First-principles data

formula; case; functional; remark; result
AlEt3 adsorbed on a free monolayer of WS2; coverage 0.72 per nm², intact; RPBE-D3//r²SCAN+rVV10; "not checked against measurements; counts from the monomer, though the vapour can be largely dimers"; electronic adsorption energy ΔE_ads, exothermic negative -0.86 eV
RuO4 on the GaN(0001) surface with 3/4 ML OH and 1/4 ML H2O on the top Ga atoms; coverage 0.95 per nm², intact; r²SCAN+rVV10; "not checked against measurements; the slab has an unscreened polarization field; the surface is metastable, as it has a lower form"; electronic adsorption energy ΔE_ads, exothermic negative -0.47 eV
CH3 adsorbed on Co/Si-terminated CoSi(100) precovered with 4.3 PF3 per nm²; 1.17 nm² cell; optB88-vdW//rev-vdW-DF2; the same calculation in rev-vdW-DF2 missed its lab check on clean surfaces; "adsorbate binding energy (negative = attractive) -2.33 eV; E_ads − E_ads(clean surface), positive if weaker -0.09 eV"
AlH(CH3)2 on Al/Co-terminated CoAl(110) with 3.3 preadsorbed PF3 per nm²; 0.91 nm² cell; RPBE//rev-vdW-DF2; "the same calculation in rev-vdW-DF2 missed its lab check on clean surfaces; a pose with a barely broken bond is lower; an adsorbed state may be short-lived; only a state on top of the layer, and a chemisorbed one may have been missed; it may split as it lands"; adsorbate binding energy (negative = attractive) 0.15 eV